Simulation summary

Task: estimate the HSE06 result for trigonal CsScGeCl6 in P312.
Answer: theoretical band gap 4.37 eV